Simulation summary

compound, symmetry, functional, "absorption cross section per particle volume (C_abs/V) for a small sphere immersed in water, 400 to 700 nm [μm²/μm³]", "absorption cross section per particle volume (C_abs/V) for a small sphere immersed in water, 700 to 1350 nm [μm²/μm³]"
MgPtZn, Cmcm, r2SCAN, 25, 3.7
LaY2Bi3, Immm, r²SCAN+rVV10, 11, 4.3
Ru₃ScY₂, Cmmm, r2SCAN, 18, 9.0
Bi₂Hf₃PtZr₃, P6̄2m, r2SCAN, 15, 4.2
CoGe₃Y, I4mm, r2SCAN, 12, 3.3
BaIn₃Ir, I4mm, r2SCAN, 25, 5.4
GaIrPdZn, P4mm, r2SCAN, 19, 6.8
AgBi2GeTe4, P2/m, r²SCAN+rVV10, 7.2, 2.7
CaNiRhGe2, I-4m2, r2SCAN, 19, 6.9
Ga₂Sn₃, R3̄c, r2SCAN, 5.5, 1.6
Ag₂AsSbSe₄, Imma, r2SCAN, 6.1, 1.4
Mo₂Nb₃Rh, Cmmm, r2SCAN, 9.7, 2.3
N₄NbY₂Zr, P2/m, r2SCAN, 42, 5.0
Ca₂In₂Mg₃, C2/m, r2SCAN, 21, 4.1
Ba2ZnIn3, Cm, r2SCAN, 13, 4.1
AgSb, C2/m, r2SCAN, 12, 8.0
CaIr3P2, C2/m, r2SCAN, 12, 4.5
OPtSc₃, Cmcm, r2SCAN, 25, 6.3
Y2Ag2Al3, C2/m, r2SCAN, 18, 5.9
Hf6PtAu, Pm-3, r2SCAN, 16, 3.9
AuIrMg₅, P4/mmm, r2SCAN, 19, 4.0
Ga₃LaNi₂, P6/mmm, r2SCAN, 20, 6.8
Ga₃Rh₂Sr, Cmcm, r2SCAN, 25, 5.9
Au₇Ba₂Ga₂, C2/m, r2SCAN, 22, 6.3